Y2Ir3GaSi4 (space group P-4m2), Al substituting for Ga, 1 in 4 / r²SCAN+D3(BJ)-ATM+SOC / DOS within ~0.4 eV of EF 0.435 states/eV per atom
cubic SrYPb6 (space group #225), neutral Sr vacancy (V(Sr)), 32 atoms per supercell / DFT-LDA / DOS within ~0.4 eV of EF 0.480 states/eV per atom
HfAu2In (space group Fm-3m), Zn substituting for In, 1 in 8 / r²SCAN+SOC / DOS within ~0.4 eV of EF 0.270 states/eV per atom
cubic ZrTi3N (space group #221), neutral Ti-on-Zr antisite (Ti(Zr)), 35 atoms per supercell / HSE06 hybrid DFT / DOS within ~0.4 eV of EF 0.741 states/eV per atom
orthorhombic La2AgSi3 (space group #69), Lu atom occupying a La lattice site (Lu(La)) (next to 4 Ag and 8 Si), 1 of 8 replaced / BEEF-vdW / DOS within ~0.4 eV of EF 0.418 states/eV per atom
monoclinic Cs2TaBr2I4 (space group #12), Rb atom occupying a Cs lattice site (Rb(Cs)), 1 of 8 replaced / HSE06 hybrid DFT / DOS within ~0.4 eV of EF 0.340 states/eV per atom
rhombohedral CaZn (space group #166), Li atom occupying a Zn lattice site (Li(Zn)), 1 of 14 replaced / r2SCAN meta-GGA / DOS within ~0.4 eV of EF 0.724 states/eV per atom
ZrTiCSe (space group P63mc), neutral Ti interstitial, 32-atom cell / r²SCAN+SOC / DOS within ~0.4 eV of EF 0.371 states/eV per atom
orthorhombic Ca2Pt3PdGe4 (space group #21), Bi atom occupying a Ge lattice site (Bi(Ge)) (site 2 of 3), 1 of 12 replaced / EV93 / DOS within ~0.4 eV of EF 0.475 states/eV per atom
rhombohedral B13C2 (space group #166) / r2SCAN meta-GGA / DOS within ~0.4 eV of EF 0.212 states/eV per atom
tetragonal Ta2Co (space group #140), Pd atom occupying a Co lattice site (Pd(Co)), 1 of 8 replaced / AM05 (remark: doubtful: the average over energy may be far from the value at the Fermi level itself, and can even change the other way) / DOS within ~0.4 eV of EF 0.910 states/eV per atom
monoclinic TaMo4S10 (space group #8), neutral S vacancy (V(S)) (site 7 of 10), 30 atoms per supercell / GFN1-xTB (tight binding) / DOS within ~0.4 eV of EF 0.369 states/eV per atom
rhombohedral HfTiN2 (space group #166), neutral Hf vacancy (V(Hf)), 28 atoms per supercell / DFT (PBEsol) / DOS within ~0.4 eV of EF 0.295 states/eV per atom
rock-salt ZrN, Lu atom occupying a Zr lattice site (Lu(Zr)), 1 of 27 replaced / rev-vdW-DF2 / DOS within ~0.4 eV of EF 0.309 states/eV per atom
fluorite-type CoSi2 (space group Fm-3m), Ir substituting for Co, 1 in 8 / HSE06 hybrid DFT / DOS within ~0.4 eV of EF 0.263 states/eV per atom
orthorhombic Zr3NiO (space group #63) / HSE06 hybrid DFT / DOS within ~0.4 eV of EF 0.475 states/eV per atom
cubic Ta2WRu (space group #225) / HSE06 hybrid DFT (remark: doubtful) / DOS within ~0.4 eV of EF 0.193 states/eV per atom
Nb2AlC MAX phase (space group P63/mmc), Mg substituting for Al, 25% Mg / HISS / DOS within ~0.4 eV of EF 0.322 states/eV per atom
monoclinic PtNi3Si4 (space group #11) / r²SCAN+rVV10 / DOS within ~0.4 eV of EF 0.267 states/eV per atom
tetragonal ScRhPt2 (space group #123) / HSE06 hybrid DFT / DOS within ~0.4 eV of EF 0.588 states/eV per atom
τ-MnAl, Co atom occupying a Mn lattice site (Co(Mn)), 1 of 16 replaced / BEEF-vdW / DOS within ~0.4 eV of EF 0.623 states/eV per atom / spin polarization P close to the Fermi level -43.99 % / highest spin moment of any atom 2.528 Bohr magnetons
monoclinic Y3Pd2Si3 (space group #11) / r2SCAN meta-GGA / DOS within ~0.4 eV of EF 0.379 states/eV per atom
triclinic Pd2SiGe5P4 (space group #1) / r²SCAN+D3(BJ)-ATM / DOS within ~0.4 eV of EF 0.112 states/eV per atom
IrPt2CuAl8 (space group C222), neutral Al vacancy (next to 11 Al, 1 Cu, 1 Ir and 2 Pt), 36-atom cell / HSE06 hybrid DFT / DOS within ~0.4 eV of EF 0.307 states/eV per atom
tetragonal TaWMo14 (space group #123), Hf atom occupying a Mo lattice site (Hf(Mo)) (site 3 of 5), 1 of 28 replaced / r2SCAN meta-GGA / DOS within ~0.4 eV of EF 0.491 states/eV per atom
orthorhombic HfRhAs (space group #62) / optB86b-vdW (remark: doubtful) / DOS within ~0.4 eV of EF 0.254 states/eV per atom
hexagonal YNi3Cu2 (space group #191) / HSE06 hybrid DFT / DOS within ~0.4 eV of EF 0.407 states/eV per atom
tetragonal PtPdAgAl (space group #99), neutral Pt-on-Al antisite (Pt(Al)), 32 atoms per supercell / r2SCAN meta-GGA / DOS within ~0.4 eV of EF 0.275 states/eV per atom
AlNbCN (space group P3m1), neutral N-on-Al antisite (next to 4 C), 36-atom cell / HISS / DOS within ~0.4 eV of EF 0.130 states/eV per atom
orthorhombic Ga5As3Te3 (space group #25) / DFT (PBEsol) / DOS within ~0.4 eV of EF 0.075 states/eV per atom
monoclinic WAl3 (space group #12), Zr atom occupying a W lattice site (Zr(W)) (11-fold site), 25% Zr doping / r2SCAN meta-GGA / DOS within ~0.4 eV of EF 0.324 states/eV per atom
orthorhombic Sr2Rh5Zn5 (space group #47) / BEEF-vdW / DOS within ~0.4 eV of EF 0.617 states/eV per atom